[r2SCAN+rVV10] Sr2CuZrSe5 (Cmc21): orbital-resolved DOS at EF for Sr 4d (eV⁻¹ per Sr atom) = 0.042, orbital-resolved DOS at EF for Cu 3d (eV⁻¹ per Cu atom) = 0.68, orbital-resolved DOS at EF for Zr 4d (eV⁻¹ per Zr atom) = 0.17, orbital-resolved DOS at EF for Se 4p (eV⁻¹ per Se atom) = 0.47